r²SCAN predicts that a Ga atom (bonded to 4 O; 3.71 Å from the defect) at an O vacancy holding one H (charge -1; as H on metal; the missing O was bonded to 3 Ga; nearest metals Ga at 1.6 Å, Ga at 2.1 Å, Ga at 2.9 Å, In at 3.1 Å and In at 3.4 Å) in amorphous In-Ga oxide (In:Ga = 1:2) (remark: not checked against measurements; a learned potential made the glass; metals trap two of the electrons, and in HSE06 such forms are almost never as stable as charge +1; includes a lasting rearrangement of the glass; without the cell's charged background, about 0.2 eV higher per unit of positive charge; with the core hole its sign may differ) has a Ga 1s binding energy shift without final-state effects, relative to the Ga average in the defect-free film of 0.23 eV and a Ga 1s binding energy shift in the initial-state approximation, relative to the same atom without the defect of -0.15 eV.
r²SCAN predicts that a Ga atom (with a share of the trapped electrons; neighbours O at 1.93, 1.94 and 1.94 Å; nearest metal Ga at 2.42 Å; 5.1 Å from the defect) at an O vacancy holding one H (charge -1; as H on metal; the missing O was bonded to 2 Ga; nearest metals Ga at 1.9 Å, Ga at 2.3 Å, Zn at 2.6 Å, Ga at 2.9 Å and Zn at 3.0 Å) in a-In–Ga–Zn–O with cation ratio In:Ga:Zn = 1:4:1 (remark: not checked against measurements; a learned potential made the glass; metals trap two of the electrons, and in HSE06 such forms are almost never as stable as charge +1; without the cell's charged background, about 0.2 eV higher per unit of positive charge; with the core hole its sign may differ) has a Ga 1s binding energy shift without final-state effects, relative to the Ga average in the defect-free film of 0.18 eV and a Ga 1s binding energy shift in the initial-state approximation, relative to the same atom without the defect of -0.19 eV.
r²SCAN gives a Ga atom (bonded to 4 O; 3.42 Å from the defect) at an O vacancy (charge +2; the missing O was bonded to 1 In and 2 Ga; nearest metals Ga at 1.8 Å, Ga at 2.3 Å, In at 2.5 Å, In at 3.1 Å and In at 3.4 Å) in amorphous InGaO_x (In/Ga = 1/1) (remark: not checked against measurements; a learned potential made the glass; without the cell's charged background, about 0.2 eV higher per unit of positive charge; with the core hole its sign may differ) a Ga 1s binding energy shift without final-state effects, relative to the Ga average in the defect-free film of -0.05 eV and a Ga 1s binding energy shift in the initial-state approximation, relative to the same atom without the defect of -0.11 eV.
r²SCAN gives a Ga atom (bonded to 5 O; 2.92 Å from the defect) at interstitial H (charge +1; as a hydroxyl; nearest metals Ga at 2.3 Å, In at 2.6 Å, Ga at 2.8 Å, Ga at 2.8 Å and Ga at 2.9 Å) in a-In–Ga–Zn–O with cation ratio In:Ga:Zn = 1:2:1 (remark: not checked against measurements; a learned potential made the glass; without the cell's charged background, about 0.2 eV higher per unit of positive charge; with the core hole its sign may differ) a Ga 1s binding energy shift without final-state effects, relative to the Ga average in the defect-free film of 0.27 eV and a Ga 1s binding energy shift in the initial-state approximation, relative to the same atom without the defect of 0.21 eV.
r²SCAN predicts that a Ga atom (with a share of the trapped electrons; neighbours O at 1.93, 1.94, 2.02 and 2.04 Å; nearest metal In at 2.80 Å; 3.29 Å from the defect) at interstitial H (charge -1; as a hydroxyl; nearest metals Ga at 2.5 Å, In at 2.7 Å, In at 2.8 Å, In at 3.0 Å and In at 3.1 Å) in amorphous InGaO_x (In/Ga = 2/1) (remark: not checked against measurements; a learned potential made the glass; it may ionize in a larger cell; metals trap two of the electrons, and in HSE06 such forms are almost never as stable as charge +1; includes a lasting rearrangement of the glass; without the cell's charged background, about 0.2 eV higher per unit of positive charge; with the core hole its sign may differ) has a Ga 1s binding energy shift without final-state effects, relative to the Ga average in the defect-free film of 0.03 eV and a Ga 1s binding energy shift in the initial-state approximation, relative to the same atom without the defect of -0.01 eV.
r²SCAN gives a Ga atom (bonded to 4 O; 2.54 Å from the defect) at interstitial H (charge -1; as H on metal; nearest metals Ga at 1.6 Å, Ga at 2.5 Å, Zn at 2.6 Å, Ga at 2.9 Å and Ga at 3.1 Å) in amorphous GaZnO_x (Ga/Zn = 2/1) (remark: not checked against measurements; a learned potential made the glass; usually not the lowest form at this charge; without the cell's charged background, about 0.2 eV higher per unit of positive charge; with the core hole its sign may differ) a Ga 1s binding energy shift without final-state effects, relative to the Ga average in the defect-free film of -0.27 eV and a Ga 1s binding energy shift in the initial-state approximation, relative to the same atom without the defect of -0.05 eV.
r²SCAN predicts that a Ga atom (bonded to 4 O; 2.85 Å from the defect) at an O vacancy holding one H (charge +1; as H on metal; the missing O was bonded to 3 Ga; nearest metals Ga at 1.7 Å, Ga at 1.9 Å, Ga at 2.8 Å, Ga at 2.9 Å and Ga at 3.2 Å) in a-Ga2O3 (remark: not checked against measurements; a learned potential made the glass; without the cell's charged background, about 0.2 eV higher per unit of positive charge; with the core hole its sign may differ) has a Ga 1s binding energy shift without final-state effects, relative to the Ga average in the defect-free film of 0.71 eV and a Ga 1s binding energy shift in the initial-state approximation, relative to the same atom without the defect of 0.76 eV.
r²SCAN gives a Ga atom (bonded to 5 O; 3.90 Å from the defect) at interstitial H (charge +1; as a hydroxyl; nearest metals Ga at 2.4 Å, Ga at 2.5 Å, Ga at 2.9 Å, Ga at 3.1 Å and Zn at 3.3 Å) in amorphous GaZnO_x (Ga/Zn = 5/1) (remark: not checked against measurements; a learned potential made the glass; without the cell's charged background, about 0.2 eV higher per unit of positive charge; with the core hole its sign may differ) a Ga 1s binding energy shift without final-state effects, relative to the Ga average in the defect-free film of 0.06 eV and a Ga 1s binding energy shift in the initial-state approximation, relative to the same atom without the defect of -0.04 eV.
r²SCAN gives a Ga atom (bonded to 4 O; 3.53 Å from the defect) (the lower in shift of 2 such) at an O vacancy with one H 2.4 Å away (charge -1; as H on metal; the missing O was bonded to 1 Ga and 2 Zn; the metals nearest to the vacant site are Ga at 1.4 Å, Zn at 1.6 Å, Zn at 1.7 Å, Ga at 3.3 Å and Ga at 3.4 Å) in amorphous GaZnO_x (Ga/Zn = 1/1) (remark: not checked against measurements; a learned potential made the glass; metals trap two of the electrons; without the cell's charged background, about 0.2 eV higher per unit of positive charge; with the core hole its sign may differ) a Ga 1s binding energy shift without final-state effects, relative to the Ga average in the defect-free film of 0.09 eV and a Ga 1s binding energy shift in the initial-state approximation, relative to the same atom without the defect of 0.13 eV.
r²SCAN predicts that a Ga atom (neighbours O at 1.82, 1.84, 1.86 and 1.89 Å; nearest metal Zn at 2.94 Å) in a-In–Ga–Zn–O with cation ratio In:Ga:Zn = 2:1:3 (defect-free quenched configuration #3) (remark: not checked against measurements; a learned potential made the glass) has a Ga 1s binding energy shift without final-state effects, relative to the Ga average in the defect-free film of 0.26 eV.
r²SCAN gives a Ga atom (with a share of the trapped electrons; neighbours O at 1.85, 1.93 and 1.94 Å; nearest metal Zn at 2.40 Å; 1.7 Å from the defect) at an O vacancy holding one H (charge -1; as H on metal; the missing O was bonded to 1 In, 1 Ga and 1 Zn; nearest metals Ga at 1.7 Å, Zn at 1.7 Å, In at 2.4 Å, Ga at 2.6 Å and In at 2.9 Å) in amorphous InGaZnO4 (remark: not checked against measurements; a learned potential made the glass; it may ionize in a larger cell; metals trap two of the electrons, and in HSE06 such forms are almost never as stable as charge +1; without the cell's charged background, about 0.2 eV higher per unit of positive charge; with the core hole its sign may differ) a Ga 1s binding energy shift without final-state effects, relative to the Ga average in the defect-free film of -0.53 eV and a Ga 1s binding energy shift in the initial-state approximation, relative to the same atom without the defect of -0.35 eV.
r²SCAN gives a Ga atom (bonded to 4 O; 3.59 Å from the defect) at interstitial H (charge -1; as H on metal; nearest metals Ga at 1.6 Å, In at 1.9 Å, Ga at 2.9 Å, In at 3.3 Å and Ga at 3.4 Å) in a-In–Ga–Zn–O with cation ratio In:Ga:Zn = 2:3:1 (remark: not checked against measurements; a learned potential made the glass; usually not the lowest form at this charge; includes a lasting rearrangement of the glass; without the cell's charged background, about 0.2 eV higher per unit of positive charge; with the core hole its sign may differ) a Ga 1s binding energy shift without final-state effects, relative to the Ga average in the defect-free film of 0.45 eV and a Ga 1s binding energy shift in the initial-state approximation, relative to the same atom without the defect of 0.10 eV.
r²SCAN predicts that a Ga atom (bonded to 5 O; 2.36 Å from the defect) at an O vacancy holding one H (charge +1; as H on metal; the missing O was bonded to 3 Ga; nearest metals Ga at 1.9 Å, Ga at 2.1 Å, Ga at 2.4 Å, Ga at 3.4 Å and Ga at 3.6 Å) in amorphous InGaO_x (In/Ga = 1/5) (remark: not checked against measurements; a learned potential made the glass; includes a lasting rearrangement of the glass; without the cell's charged background, about 0.2 eV higher per unit of positive charge; with the core hole its sign may differ) has a Ga 1s binding energy shift without final-state effects, relative to the Ga average in the defect-free film of 0.19 eV and a Ga 1s binding energy shift in the initial-state approximation, relative to the same atom without the defect of 0.51 eV.
r²SCAN gives a Ga atom (with a share of the trapped electrons; neighbours O at 1.88, 1.88 and 1.96 Å; nearest metal Zn at 2.37 Å; 1.71 Å from the defect) at an O vacancy (charge 0; the missing O was bonded to 1 Ga and 3 Zn; nearest metals Zn at 1.4 Å, Ga at 1.7 Å, Zn at 2.5 Å, Zn at 2.7 Å and Zn at 2.8 Å) in amorphous GaZnO_x (Ga/Zn = 1/2) (remark: not checked against measurements; a learned potential made the glass; with the core hole its sign may differ) a Ga 1s binding energy shift without final-state effects, relative to the Ga average in the defect-free film of -0.10 eV and a Ga 1s binding energy shift in the initial-state approximation, relative to the same atom without the defect of 0.09 eV.
r²SCAN predicts that a Ga atom (with a share of the trapped electrons; neighbours O at 1.83, 1.86 and 1.94 Å; nearest metal Ga at 2.39 Å; 1.69 Å from the defect) at an O vacancy (charge 0; the missing O was bonded to 2 Ga and 1 Zn; nearest metals Ga at 1.7 Å, Ga at 1.7 Å, Zn at 2.8 Å, Ga at 3.2 Å and Ga at 3.3 Å) in a-In–Ga–Zn–O with cation ratio In:Ga:Zn = 1:3:2 (remark: not checked against measurements; a learned potential made the glass; with the core hole its sign may differ) has a Ga 1s binding energy shift without final-state effects, relative to the Ga average in the defect-free film of 0.11 eV and a Ga 1s binding energy shift in the initial-state approximation, relative to the same atom without the defect of 0.29 eV.
r²SCAN gives a Ga atom (bonded to 4 O; 3.18 Å from the defect) at an O vacancy holding one H (charge -1; as H on metal; the missing O was bonded to 1 In, 1 Ga and 1 Zn; nearest metals Ga at 1.7 Å, In at 2.2 Å, Zn at 2.4 Å, Zn at 3.1 Å and Zn at 3.2 Å) in a-In–Ga–Zn–O with cation ratio In:Ga:Zn = 1:1:2 (remark: not checked against measurements; a learned potential made the glass; it may ionize in a larger cell; metals trap two of the electrons, and in HSE06 such forms are almost never as stable as charge +1; without the cell's charged background, about 0.2 eV higher per unit of positive charge; with the core hole its sign may differ) a Ga 1s binding energy shift without final-state effects, relative to the Ga average in the defect-free film of -0.46 eV and a Ga 1s binding energy shift in the initial-state approximation, relative to the same atom without the defect of -0.17 eV.
r²SCAN gives a Ga atom (bonded to 4 O; 3.93 Å from the defect) at an O vacancy with one H 3.3 Å away (charge -1; as H on metal; the missing O was bonded to 2 In and 2 Zn; the metals nearest to the vacant site are In at 1.6 Å, Zn at 1.8 Å, Zn at 2.0 Å, Zn at 2.3 Å and Zn at 3.6 Å) in a-In–Ga–Zn–O with cation ratio In:Ga:Zn = 5:1:6 (remark: not checked against measurements; a learned potential made the glass; it may ionize in a larger cell; metals trap two of the electrons, and in HSE06 such forms are almost never as stable as charge +1; without the cell's charged background, about 0.2 eV higher per unit of positive charge; with the core hole its sign may differ) a Ga 1s binding energy shift without final-state effects, relative to the Ga average in the defect-free film of 0.40 eV and a Ga 1s binding energy shift in the initial-state approximation, relative to the same atom without the defect of 0.04 eV.
r²SCAN gives a Ga atom (bonded to 4 O; 3.10 Å from the defect) at interstitial H (charge -1; as a hydroxyl; nearest metals Zn at 2.4 Å, In at 2.7 Å, In at 3.1 Å, Ga at 3.1 Å and Ga at 3.2 Å) in a-In–Ga–Zn–O with cation ratio In:Ga:Zn = 4:1:1 (remark: not checked against measurements; a learned potential made the glass; it may ionize in a larger cell; metals trap two of the electrons, and in HSE06 such forms are almost never as stable as charge +1; includes a lasting rearrangement of the glass; without the cell's charged background, about 0.2 eV higher per unit of positive charge; with the core hole its sign may differ) a Ga 1s binding energy shift without final-state effects, relative to the Ga average in the defect-free film of 0.10 eV and a Ga 1s binding energy shift in the initial-state approximation, relative to the same atom without the defect of 0.20 eV.
r²SCAN predicts that a Ga atom (bonded to 4 O; to 5 O without the defect; 3.87 Å from the defect) at an O vacancy with one H 6.8 Å away (charge +1; as H on metal; the missing O was bonded to 2 In, 1 Ga and 1 Zn; the metals nearest to the vacant site are Zn at 1.9 Å, In at 1.9 Å, Ga at 2.3 Å, In at 2.5 Å and In at 3.4 Å) in amorphous In-Ga-Zn oxide (In:Ga:Zn = 3:2:1) (remark: not checked against measurements; a learned potential made the glass; includes a lasting rearrangement of the glass; without the cell's charged background, about 0.2 eV higher per unit of positive charge; with the core hole its sign may differ) has a Ga 1s binding energy shift without final-state effects, relative to the Ga average in the defect-free film of -0.07 eV and a Ga 1s binding energy shift in the initial-state approximation, relative to the same atom without the defect of 0.11 eV.